A ruthenium substitutional on aluminum in IrAl (space group Pm3̄m, no. 221) was studied in GGA-PBEsol (remark: not checked against measurements), where its formation energy relative to that of Ru's most stable site (extreme Ir-rich limit, where a native defect costs no energy) equals 2.91 eV, its formation energy relative to that of Ru's most stable site (extreme Al-rich limit, where a native defect costs no energy) equals 3.24 eV and its formation energy relative to that of Ru's most stable site (chemical potentials midway between their two extremes) equals 3.07 eV.
The ruthenium interstitial in Ni₂Al₃ (space group P3̄m1, no. 164) was studied in r²SCAN (remark: not checked against measurements), where its formation energy relative to that of Ru's most stable site (extreme Ni-rich limit, where a native defect costs no energy) equals 0.00 eV, its formation energy relative to that of Ru's most stable site (extreme Al-rich limit, where a native defect costs no energy) equals 0.12 eV and its formation energy relative to that of Ru's most stable site (chemical potentials midway between their two extremes) equals 0.00 eV.
A ruthenium substitutional on cobalt in CoSi₂ (space group Fm3̄m, no. 225) was studied in r²SCAN (remark: not checked against measurements), where its formation energy relative to that of Ru's most stable site (extreme Co-rich limit, where a native defect costs no energy) equals 0.50 eV, its formation energy relative to that of Ru's most stable site (extreme Si-rich limit, where a native defect costs no energy) equals 0.00 eV and its formation energy relative to that of Ru's most stable site (chemical potentials midway between their two extremes) equals 0.03 eV.